First-principles data

Task: estimate the DFT-r2SCAN result for pentlandite-type Co₈PdS₈.
Answer: ε″ (interband, 0.5 eV) 53, ε″ (interband, 0.75 eV) 57, ε″ (interband, 1 eV) 39, ε″ (interband, 1.25 eV) 33, ε″ (interband, 1.5 eV) 25 and ε″ (interband, 2 eV) 22

Q: What does DFT-r2SCAN give for the strontium indium silicide Sr₄InSi₃ in Pmm2?
A: The ε″ (interband, 3 eV) is 12 and the ε″ (interband, 5 eV) is 6.2.